First-principles data

Calculations on the Mössbauer hyperfine parameters of 193Ir in Ca2 Ir4 Mn1 Si3 [P-4m2, tetragonal] with r2SCAN yield an average isomer shift relative to Ir metal of 0.82 mm/s.

Calculations on the Mössbauer hyperfine parameters of 193Ir in Ca2 Ge4 Ir3 Mn1 [P-4m2, tetragonal] with r2SCAN yield an average isomer shift relative to Ir metal of 0.57 mm/s.

Calculations on the 193Ir Mössbauer spectrum of Y3ScIr8 [R3m] with r2SCAN yield an average isomer shift relative to Ir metal of 1.07 mm/s.

With r2SCAN, we obtain for the 193Ir Mössbauer spectrum of Sc2Zr2Ir3 [R-3m] an average isomer shift relative to Ir metal of 1.86 mm/s.